| formula | space group | system | method | remark | result |
|---|---|---|---|---|---|
| Hg2CdSe3 | Cc | - | DFT-HSE06 | - | computed smallest direct gap 0.37 eV |
| silver β-alumina (AgAl11O17) | - | - | DFT-r2SCAN | - | magnetic moment per atom 0.0 Bohr magnetons per atom |
| Ge5O8(OH)4 | P-1 | - | DFT-HSE06 | - | computed bandgap 4.1 eV |
| Ba3CaH2S3 | P4/mmm | - | DFT-r2SCAN | - | magnetic moment per atom 0.0 Bohr magnetons per atom |
| A15 Nb3Sb | - | (310) slab | DFT-r2SCAN | - | work function Φ 3.9 eV |
| NaSnP | R3m | - | HSE06+D3 | - | computed smallest direct gap 2.26 eV; theoretical density 3.98 g cm⁻³ |
| CuSeO4 (copper selenate) | P-1 | - | DFT-r2SCAN | - | incompressibility 37 GPa |
| CaMgS2 | Pmmn | - | DFT-r2SCAN | - | hydrogenic donor ionization energy ED 36.3 meV; donor Bohr radius 11.5 Å; total (electronic + ionic) dielectric constant ε0 for screening of a point charge 17.5 |
| NiAg27In4 | Pm-3m | - | DFT-r2SCAN | - | modulus of rigidity 29 GPa; Young's modulus 80 GPa |
| Ca2Os3Zn | P63/mmc | - | DFT (LDA) | - | incompressibility 165 GPa |
| SrRu2Al2B | P4/mmm | - | DFT-r2SCAN | - | incompressibility 114 GPa |
| Sm2Tc3Ga | P63/mmc | (0001) slab | RPBE | - | DFT-RPBE adsorption energy E_ads of N -1.14 eV; DFT-RPBE adsorption energy E_ads of O -0.94 eV; difference in energy of adsorption (N minus O) at the GGA-RPBE level -0.20 eV |
| Sr2Bi2O5 | P21/m | (100) slab | the study of adsorption in HSE06 (starting from r2SCAN's structures) | - | energy of hydrogen adsorption with the Heyd–Scuseria–Ernzerhof (HSE06) functional 0.64 eV |
| Ba5CuO(PO4)3 | P63/m | - | the study of doping limits (r2SCAN, against HSE06's band edges) | - | n-type doping limit below the conduction band minimum 3.25 eV |
| BiCu16Ga8Al7Te32 | P-4 | - | HSEsol | - | E_f -0.4 eV per atom |
| K2SiTeO6 | R3 | - | r2SCAN+rVV10 | - | incompressibility 94 GPa |
| KBaVO4 | Pnma | antisite barium on the potassium sublattice (Ba_K) | the study of a defect (r2SCAN, against HSE06's band edges, with one trapped carrier's self-interaction removed) | - | formation energy of the defect with the Fermi level at mid-gap, under growth conditions that favour it -1.64 eV |
| LiAgP2S6 | C2/m | - | r2SCAN+rVV10 | - | theoretical density 2.96 g cm⁻³; energy relative to the most stable decomposition products 8 meV per atom; energy of cohesion 3.49 eV per atom |
| FeAs3 | C2/c | - | DFT-r2SCAN | - | theoretical density 6.77 g cm⁻³; energy relative to the most stable decomposition products 50 meV per atom; energy of cohesion 3.37 eV per atom |
| LuNiAl4 | Cmcm | - | DFT-r2SCAN | - | magnetic moment per atom 0.0 Bohr magnetons per atom |
| LiCaB9 | C2/m | - | DFT-r2SCAN | - | average volume per atom 10 Å^3/atom |
| Al8B4C3 | R-3c | - | DFT-r2SCAN | - | average volume per atom 11 Å^3/atom |
| Tl(OH)2F | C2 | - | r2SCAN+rVV10 | - | theoretical density 6.81 g cm⁻³; energy of cohesion 3.42 eV per atom |
| Ni4Ir2Pt4Cu18Ga4C | P2/m | without spin polarization | r2SCAN+rVV10 | - | theoretical density 11.80 g cm⁻³; energy of cohesion 4.75 eV per atom; N(EF) 0.351 per eV per atom |
| Zr11NbSn6 | P-31m | (10-10) surface | DFT-r2SCAN | - | work function Φ 4.1 eV |
| Zr3N4 (zirconium(IV) nitride) | R3m | (0001) slab | DFT-PBEsol | may be polar | surface energy 0.9 J m⁻² |
| MoZn4In7Sn4Sb15Br | P1 | (100) slab | r2SCAN+rVV10 | - | surface energy 0.6 J m⁻² |
| Co3Ni2BeGe3 | P63/mmc | - | DFT-r2SCAN | - | theoretical density 8.40 g cm⁻³; energy relative to the most stable decomposition products 116 meV per atom; energy of cohesion 4.42 eV per atom; N(EF) 0.32 per eV per atom |
| Mg3B2O2 | R-3m | - | DFT-r2SCAN | - | magnetic moment per atom 0.0 Bohr magnetons per atom |
| CsGdOs4Si4 | P4/mmm | - | DFT-r2SCAN | - | theoretical density 9.26 g cm⁻³; energy relative to the most stable decomposition products 132 meV per atom; energy of cohesion 5.98 eV per atom; N(EF) 0.59 per eV per atom |
| MnRh3IrGa3 | Fd-3m | - | DFT-r2SCAN | - | average volume per atom 14 Å^3/atom |
| Pt5Cd3 | I4/mmm | - | DFT-r2SCAN | - | E_f -0.3 eV per atom |